With ωB97M-V//ωB97X-D3(BJ), we obtain for the pre-reaction complex of the gas-phase protolysis HfF4 + (CH3)2NNH2 → Hf(CH3N(CH3)NH)F3 + HF (multiplicity: singlet) (remark: not checked against measurements) a H − H(separated reactants) at 298 K of -117.3 kJ/mol. Calculations on the band of the wag of CH2 bonded to two Mo and N (mixed with the rock of CH3 bonded to N; one mode per cell) at the reacting site after the step NMe2* → MeN=CH2* + H* (earlier: NMe2 is adsorbed alone) on bare Mo(110) surface (supercell cross-section 1.1 nm²) with r²SCAN+rVV10 (remark: the product may have lower forms) yield a contribution of the assigned motion to the band of 39 %.